Simulation summary

* AFI-type AlPO4: r2SCAN+rVV10 calculated E_g 6.21 eV [observed: AlPO4 (phase not stated): optical gap = 8.1 eV]
* Rb2LiInF6 (space group Fm-3m): r2SCAN meta-GGA calculated E_g 6.50 eV
* Al2VO4(PO4) (space group P3121): r2SCAN+U calculated E_g 4.08 eV
* Ba2ZrO4 (space group I4/mmm, tetragonal): HSE06 hybrid DFT calculated E_g 3.90 eV
* PbSnF6 (space group R-3, rhombohedral): DD-r2SCANH with spin-orbit coupling calculated E_g 8.35 eV
* NaAg2AlF6 (space group R-3): HSE06 hybrid DFT calculated E_g 4.46 eV
* double perovskite Ba2CdWO6: HSE06 hybrid DFT calculated E_g 4.57 eV
* KHg2 (space group I41/amd, tetragonal): r2SCAN meta-GGA calculated E_g 0.00 eV [observed: KHg2 (Imma): band gap = 0 eV (a metal, no gap)]